Calculations on In/F co-doped CaTiO3 perovskite (1 In replacing Ti and 1 F replacing O per 8 f.u.) (most stable configuration found, fully relaxed, P1 symmetry, pseudocubic a ≤ b ≤ c) with PBEsol on r²SCAN+rVV10 geometries (remark: not checked against measurements) yield an average Born effective charge of F along the a axis of -1.33 e, an average F Born charge Z* parallel to b of -1.39 e and a mean cc component of the Born effective charge tensor of F of -2.22 e.